According to r2SCAN+rVV10, a neutral Sc vacancy (V_{Sc}) in ScTiIrNi (F-43m, no. 216) (vs. pure elements, 32 atoms/cell) has a formation energy of 2.98 eV. At the DFT (PBEsol) level, a neutral Cs vacancy (V_{Cs}) in CsCO3 (R-3c, no. 167) (vs. pure elements, 40 atoms/cell) (remark: doubtful: the cells may be in different spin or electronic states, so their differences needn't come from the stated change) shows a formation energy of 3.54 eV. At the HSE06 hybrid DFT level, a neutral Si vacancy (V_{Si}) in Ge11Si (C2, no. 5) (48-atom supercell, Si-rich conditions) (remark: doubtful: it includes the strain energy of another functional's geometry) shows a formation energy of 3.42 eV. According to r2SCAN+rVV10, a neutral B interstitial in SnBiSe (P3m1) (24-atom cell, from the pure elements) has a formation energy of 2.54 eV. At the PET-OMat-S (machine-learned potential) level, a neutral In-on-Co antisite in Co2Ni2InSb (P-6m2) (36-atom cell, from the pure elements) (remark: not the ground state) shows a formation energy of 0.30 eV. According to HSE06 hybrid DFT, a neutral Te vacancy (V_{Te}) in ordered La2AsTe0.5S0.5 (Imma, no. 74) (vs. pure elements, 32 atoms/cell) (remark: doubtful: it includes the strain energy of another functional's geometry) has a formation energy of 4.09 eV. According to r2SCAN meta-GGA, a neutral Au vacancy (V_{Au}) (site 2 of 4) in Mg2MnAu9 (P4/mmm, no. 123) (vs. pure elements, 24 atoms/cell) has a formation energy of 0.61 eV. At the r2SCAN meta-GGA level, neutral interstitial H (H_{i}) in HfAuAg (I4mm, no. 107) (vs. pure elements, 27 atoms/cell) shows a formation energy of -0.02 eV. According to WC, a neutral Ga vacancy (V_{Ga}) in SrGa2Al6 (P4/mmm, no. 123) (vs. pure elements, 36 atoms/cell) (remark: doubtful: it includes the strain energy of another functional's geometry) has a formation energy of 0.86 eV. At the HSE06 hybrid DFT level, a neutral S interstitial in Ba4Bi2S (C2/m) (28-atom cell, from the pure elements) (remark: doubtful: it includes the strain energy of another functional's geometry) shows a formation energy of -1.85 eV. According to r2SCAN meta-GGA, a neutral Te vacancy (V_{Te}) (next to 2 Hg and 2 Zn) in PbHgZn2Te4 (Pmm2, no. 25) (vs. pure elements, 32 atoms/cell) has a formation energy of 1.98 eV. At the PET-OMat-S (machine-learned potential) level, a neutral I-on-Ge antisite defect (I_{Ge}) in RbGeBr2I (P21/m, no. 11) (vs. pure elements, 30 atoms/cell) shows a formation energy of 1.26 eV. At the PET-MAD-S 1.6 (machine-learned potential) level, a neutral Sc-on-Y antisite in YScCSe (R3m) (64-atom cell, from the pure elements) shows a formation energy of 0.13 eV. At the DFT (PBEsol) level, a neutral Se vacancy (V_{Se}) (next to 3 In and 3 Sb) in a sheet of InSbSe3 (vs. pure elements, 20 atoms/cell) shows a formation energy of 1.76 eV. At the LAK level, neutral interstitial H (H_{i}) in ordered Hf0.5Ti0.5WO4 (Cmm2, no. 35) (vs. pure elements, 24 atoms/cell) (remark: doubtful: it includes the strain energy of another functional's geometry) shows a formation energy of 1.26 eV. At the DFT (PBEsol) level, a neutral Cu-on-Ce antisite in CeCu2Si2 (I4/mmm) (25-atom cell, from the pure elements) shows a formation energy of 4.16 eV. According to DFT (PBEsol), a neutral Zr vacancy (V_{Zr}) in ordered ZrGe1.5Si0.5N4 (Imm2, no. 44) (vs. pure elements, 28 atoms/cell) has a formation energy of 9.94 eV. At the r2SCAN+D3(BJ) level, a neutral O vacancy in AgNO3 (R-3c) (30-atom cell, from the pure elements) (remark: doubtful: it includes the strain energy of another functional's geometry) shows a formation energy of 1.34 eV. At the HSE06 hybrid DFT level, a neutral Se vacancy (V_{Se}) (site 4 of 5) in Cd5ZnSe5Te (Pmm2, no. 25) (vs. pure elements, 24 atoms/cell) shows a formation energy of 3.00 eV. According to rSCAN, neutral interstitial Cu (Cu_{i}) in ordered In0.125Ga0.75Al0.125N (F-43m, no. 216) (vs. pure elements, 32 atoms/cell) (remark: doubtful: it includes the strain energy of another functional's geometry) has a formation energy of 5.15 eV. At the DFT-LDA level, a neutral S vacancy (V_{S}) in Al2SSe2 (I41md, no. 109) (vs. pure elements, 30 atoms/cell) shows a formation energy of 3.37 eV. According to HSE06 hybrid DFT, a neutral Ge vacancy (V_{Ge}) in Al5Ge (Cmmm, no. 65) (36-atom supercell, Ge-rich conditions) (remark: doubtful: it includes the strain energy of another functional's geometry) has a formation energy of 0.17 eV. According to DFT (PBEsol), a neutral native Sn interstitial (Sn_{i}) in SnGe13 (P1, no. 1) (28-atom supercell, Sn-rich conditions) (remark: doubtful: a label or description may not fit the structure that was computed) has a formation energy of 3.21 eV. According to HSE06 hybrid DFT, a neutral W vacancy (V_{W}) (next to 8 W) in ordered W0.875Mo0.125 (Im-3m, no. 229) (32-atom supercell, W-rich conditions) (remark: doubtful: it includes the strain energy of another functional's geometry) has a formation energy of 4.16 eV. According to PET-OMAD-S (machine-learned potential), a neutral native Ti interstitial (Ti_{i}) in TiMo3Se8 (P-6m2, no. 187) (vs. pure elements, 36 atoms/cell) (remark: doubtful: it includes the strain energy of another functional's geometry) has a formation energy of -1.27 eV. At the HSE06 hybrid DFT level, a neutral Al vacancy (V_{Al}) in IrAlF6 (R-3, no. 148) (vs. pure elements, 32 atoms/cell) shows a formation energy of 11.13 eV. According to SCAN, a neutral Sn vacancy (V_{Sn}) (site 6 of 6) in ordered Sn0.6Ge0.4 (C2, no. 5) (30-atom supercell, Ge-rich conditions) (remark: doubtful: it includes the strain energy of another functional's geometry) has a formation energy of 2.18 eV. According to r2SCAN meta-GGA, a neutral Co vacancy (V_{Co}) in YCo2P2 (P-3m1, no. 164) (vs. pure elements, 30 atoms/cell) has a formation energy of 1.45 eV. At the r2SCAN+D3(BJ) level, neutral interstitial O (O_{i}) in In2AlP2As (Cm, no. 8) (vs. pure elements, 36 atoms/cell) (remark: doubtful: it includes the strain energy of another functional's geometry) shows a formation energy of -2.39 eV. At the SevenNet-l3i5+D3(BJ) (machine-learned potential) level, a neutral Ga-on-In antisite defect (Ga_{In}) (site 1 of 4) in ordered In0.5Ga0.5Se0.75Te0.25 (P3m1, no. 156) (vs. pure elements, 48 atoms/cell) shows a formation energy of -0.22 eV. According to MACE-MPA-0 (machine-learned potential), a neutral Cd vacancy (V_{Cd}) in MgCdZnO3 (P63mc, no. 186) (vs. pure elements, 48 atoms/cell) has a formation energy of 3.51 eV. According to DFT (PBEsol), a neutral Al vacancy (V_{Al}) in AlB4N5 (Imm2, no. 44) (vs. pure elements, 50 atoms/cell) has a formation energy of 5.40 eV.